Q: What does r2SCAN meta-GGA give for NaFeNb2O6 in P42/nmc?
A: The net magnetic moment μ is 0.35 Bohr magnetons per atom.

Q: What does r2SCAN meta-GGA give for cubic Nb₃MoC₄ in Pm3̄m?
A: The net magnetic moment μ is 0.00 Bohr magnetons per atom.

Q: What does r2SCAN meta-GGA give for trigonal Hf₂Nb in P3̄m1?
A: The net magnetic moment μ is 0.00 Bohr magnetons per atom.

Q: What does r2SCAN meta-GGA give for tetragonal pentatitanium trisilicide in I4/mcm?
A: The net magnetic moment μ is 0.00 Bohr magnetons per atom.

Task: estimate the r2SCAN meta-GGA result for cubic Li₂NiSi in F4̄3m.
Answer: net magnetic moment μ 0.00 Bohr magnetons per atom

Q: What does r2SCAN meta-GGA give for WReB in Ima2?
A: The net magnetic moment μ is 0.00 Bohr magnetons per atom.

Q: What does r2SCAN+U give for orthorhombic Zn₂VO₄ in Imma?
A: The net magnetic moment μ is 0.00 Bohr magnetons per atom.

Task: estimate the r2SCAN meta-GGA result for cubic lithium zinc phosphide in F4̄3m.
Answer: net magnetic moment μ 0.00 Bohr magnetons per atom

Task: estimate the r2SCAN meta-GGA result for Cd2OSe in I-42d.
Answer: net magnetic moment μ 0.00 Bohr magnetons per atom

Task: estimate the HSE06 hybrid DFT result for α-germanium monotelluride in R3m.
Answer: net magnetic moment μ 0.00 Bohr magnetons per atom

Task: estimate the r2SCAN meta-GGA result for trigonal SnSb₄As₃ in P3̄m1.
Answer: net magnetic moment μ 0.00 Bohr magnetons per atom

Task: estimate the DFT (PBEsol) result for trigonal Ni₄Be₅Si₂ in P3̄m1.
Answer: net magnetic moment μ 0.00 Bohr magnetons per atom